Simulation summary

formula  space group  case  functional  remark  result
CsBe2BO3F2  R32  O-site N, substituted fraction x = 1/12  PBEsol  -  net spin magnetic moment per cell 1 μ_B; largest local spin magnetic moment μ_spin 0.398 μ_B
Ge3Si5  P3m1  neutral Si vacancy (site 4 of 5), 32-atom supercell  vdW-DF-C09  -  net spin magnetic moment per cell 0.001 μ_B; largest local spin magnetic moment μ_spin 0.000 μ_B
HfS3  P21/m  Hf-site Ta, 1-in-8 doping, with +1.5% equibiaxial strain parallel to (001)  LDA  doubtful: the moment doesn't fit the electron count, so bands are partly filled on this k-mesh  net spin magnetic moment per cell 0.692 μ_B; largest local spin magnetic moment μ_spin 0.222 μ_B
Ga2AlN3  P63mc  neutral Ga vacancy (site 2 of 2), 36-atom cell  PBE  -  net spin magnetic moment per cell 3 μ_B; largest local spin magnetic moment μ_spin 0.503 μ_B
In5BN6  Cm  neutral native N interstitial, 36-atom supercell  r2SCAN+D4  -  net spin magnetic moment per cell 0.926 μ_B; largest local spin magnetic moment μ_spin 0.302 μ_B
NaLiTaNbO6  C2  neutral Cu interstitial, 30-atom supercell  PBE  -  net spin magnetic moment per cell 0.999 μ_B; largest local spin magnetic moment μ_spin 0.270 μ_B
GaP  P3m1  Ga-site Ru, substituted fraction x = 1/18  PBE0  doubtful  net spin magnetic moment per cell 1 μ_B
TiO2  P3121  O-site P, substituted fraction x = 1/18  PBEsol  -  net spin magnetic moment per cell 0.999 μ_B; largest local spin magnetic moment μ_spin 0.333 μ_B
MgO  Fm-3m  Mg-site Au, 3.7% Au substitution  r²SCAN  -  net spin magnetic moment per cell 1 μ_B; largest local spin magnetic moment μ_spin 0.496 μ_B
In2Al3Sb5  Cm  neutral In vacancy (site 1 of 2), 30-atom supercell  PBE+D3(BJ)  doubtful: the moment doesn't fit the electron count, so bands are partly filled on this k-mesh  net spin magnetic moment per cell 0.760 μ_B; largest local spin magnetic moment μ_spin 0.269 μ_B
In2Ga3P3As2  Cm  neutral P vacancy (next to 1 Ga and 3 In), 30-atom supercell  r²SCAN  doubtful  net spin magnetic moment per cell 0.264 μ_B; largest local spin magnetic moment μ_spin 0.078 μ_B
CrF3  R-3c  neutral native Cr interstitial, 32-atom supercell  r²SCAN  -  net spin magnetic moment per cell 30 μ_B; largest local spin magnetic moment μ_spin 3.111 μ_B
YHfFe4  F-43m  neutral Hf vacancy, 24-atom cell  PBEsol  doubtful  net spin magnetic moment per cell 24.82 μ_B
GaAl5N6  Cm  neutral Al vacancy (site 4 of 5), 36-atom supercell  PBE  -  net spin magnetic moment per cell 3.001 μ_B; largest local spin magnetic moment μ_spin 0.425 μ_B
Sc2O3  R-3c  Sc-site Pb, 6.25% Pb substitution  LDA  -  net spin magnetic moment per cell 1 μ_B; largest local spin magnetic moment μ_spin 0.361 μ_B
Ge7Si3  P1  neutral Ge vacancy (site 2 of 7), 30-atom supercell  PBE  doubtful  net spin magnetic moment per cell 0.117 μ_B; largest local spin magnetic moment μ_spin 0.006 μ_B